amorphous InGaZnO4 cooled from the melt at 270 K/ps, Ga atom (bonded to 4 O; 2.50 Å from the defect) at interstitial H (charge -1; as H on metal; nearest metals Ga at 1.7 Å, Ga at 1.8 Å, Ga at 2.5 Å, In at 2.8 Å and Ga at 3.2 Å) by HSE06 on r²SCAN geometries (remark: such values missed their lab check; a learned potential made the glass; usually not the lowest form at this charge; includes a lasting rearrangement of the glass) => C_Q(⁷¹Ga) 20.0 MHz